Computed values

Task: estimate the PBEsol result for a (1 0 0)-oriented surface of ScIrGa (No. 62) (film thickness 6.3 Å).
Answer: density of states within about 0.2 eV of the Fermi energy 0.627 states/eV per atom

Task: estimate the HISS result for a (1 1 0)-oriented surface of Co2Ni2GeSi3 (No. 42) (film thickness 8.8 Å) (remark: doubtful).
Answer: WF 4.77 eV